germanium-I, nitrogen–fluorine defect pair (N_Ge–F_i), expt. lattice, Q = 0 | r2SCAN | Bader partial charge q on one germanium atom lying 4.0 Å from the defect center: -0.01 e | 3-atom average of the Ge net atomic charge (Bader) at 4.1 Å from the defect center: -0.02 e | 2-atom average of the Ge net atomic charge (Bader) at 4.2 Å from the defect center: -0.01 e | Bader partial charge q on one germanium atom lying 4.5 Å from the defect center: 0.01 e | Bader partial charge q on one germanium atom lying 4.9 Å from the defect center: 0.00 e
w-aluminum nitride, interstitial arsenic diffusion, path: the lowest for long-range travel, charge -1 | HSE06 (remark: not checked against measurements) | barrier height for migration: 1.68 eV
diffusion of subsurface N toward the Al-terminated θ-CuAl2(001) surface, N adlayer at 5.5 at./nm² (4 at./cell), only the most weakly held atom starting below the surface, from its energetically preferred site within a depth of 2.15 Å to its preferred surface site | RPBE on rescaled rev-vdW-DF2 geometries (remark: not checked against measurements; a whole plane shifted sideways, so it may depend on the slab's size; the saddle leads to a state with a displaced host atom) | overall activation barrier E_a (not ZPE-corrected): 0.88 eV
gas-phase dissociative ionization e⁻ + MoOCl(OMe) → MoOCl + OCH3⁺ (rearranged) + 2 e⁻ | PBE0-D3(BJ)//ωB97X-D3(BJ) (remark: not checked against measurements) | thermodynamic threshold energy at 0 K: 11.32 eV
amorphous Al2O3 with 7.2 OH per nm², Cl atom (in Cl2HSi; bonded to Si; one of 2 alike) of reacted SiHCl3 (split into Cl2H2OSi (with OH from the slab, with no bond to the surface) and Cl (on Al)), coverage 0.90 per nm² | HSE06 ΔSCF on r²SCAN+rVV10 geometries (remark: not checked against measurements; one small patch, and a learned potential made the glass; the surface is metastable, as it has a lower form; other products may be lower) | ΔE_B(Cl 2p3/2) relative to Si-bonded Cl in SiHCl3 gas: -1.40 eV
Pca2_1 ZrO2:Ce (12.5% of cation sites) with the dopants placed in successive adjacent cation planes perpendicular to the polar phase's c axis, σ = 0, Zr28Ce4O64 cell, uniform +P → tetragonal → −P switching | r²SCAN+rVV10 (remark: not checked against measurements) | polarisation switching barrier: 16.6 meV per formula unit | energy of the polarization-reversed state with respect to the starting state, for a fixed dopant arrangement: 0.0 meV per formula unit | P_s along c (ΔP/2): 46.9 μC cm⁻²
an isolated pair of neutral He and Pb atoms, lowest electronic state found, head-on collision, by centre-of-mass energy | scalar-relativistic CCSD(T) (remark: not checked against measurements) | r_min at 300 eV: 0.4949 Å | r_min at 1000 eV: 0.313 Å | r_min at 3000 eV: 0.1893 Å
oxidative attack of aqueous H2O2 on the Si–Ge bond of the Si(OSiH3)3-GeH3 cluster used to model SiGe below its native oxide, microsolvated by 3 additional H2O, c(etchant) = 1 mol/L, oxidation in multiple steps | r²SCAN-D4/SMD//B3LYP-D4 (remark: this method missed its lab check) | free energy of the pre-reaction complex with respect to the isolated reactants at 25 °C: 29.9 kJ/mol | Gibbs free energy of the intermediate (adduct) relative to the separated reactants at 25 °C: 87.3 kJ/mol | Gibbs energy of the second transition state relative to the separated reactants (Ge-O forms, Si-Ge breaks, O-O breaks and 2 H transfers, 25 °C): 83.2 kJ/mol | ΔG of the product complex vs. separated reactants (25 °C): -439.6 kJ/mol
amorphous In-Ga-Zn-O (In:Ga:Zn = 4:1:1), O atom (bonded to 4 In; 3.88 Å from the defect) at an O vacancy holding one H (charge -1; as H on metal; the missing O was bonded to 3 In and 1 Zn; nearest metals Ga at 1.7 Å, In at 1.7 Å, In at 2.5 Å, In at 2.9 Å and Zn at 3.2 Å) | LAK on r²SCAN geometries (remark: such values missed their lab check; a learned potential made the glass; metals trap two of the electrons, and in HSE06 such forms are almost never as stable as charge +1) | C_Q(¹⁷O): -2.47 MHz
quartz (silica) (P3221, trigonal), vanadium substituting for silicon, in the q = +1 charge state | r2SCAN (remark: such values missed their lab check) | initial-state O 1s core-level binding-energy shift relative to the perfect crystal, averaged over 4 atoms 1.7 Å from the defect center: 2.25 eV | initial-state O 1s core-level binding-energy shift relative to the perfect crystal, averaged over 2 atoms 3.5 Å from the defect center: 0.97 eV | O 1s BE(defective) − BE(pristine), initial state only, 2-atom mean for the lower-valued of 2 kinds of site at 3.6 Å from the defect centre: 0.74 eV | oxygen 1s initial-state chemical shift in binding energy, referenced to the perfect lattice and averaged over the 2 atoms in the higher-valued of 2 distinct sets lying 3.6 Å from the centre of the defect: 0.92 eV | initial-state ΔBE(O 1s) vs. defect-free crystal (single atom at r = 4.0 Å from defect center): 0.92 eV
AlMe2Cl-adsorbed Si(111) slab with one H atom on each top Si atom, molecular adsorbate, areal density 0.87 nm⁻² | r²SCAN+rVV10 | net atoms-in-molecules (Bader) charge on the adsorbate: 0.00 e | shift in the local vacuum level above the surface upon adsorption: 0.38 eV
aq. reaction forming Ga(OH)2(OOH)(H2O) plus Sn(OH)4 from H2O2 plus Sn(OH)3(OGa(OH)2(H2O)), 1 M in pure H2O, no dissociation, no explicit solvent waters | DLPNO-CCSD(T)/CBS//B3LYP-D4 plus ωB97M-V/SMD solvation (remark: checked against only a few measurements) | ΔG of reaction (25 °C): 8.8 kJ/mol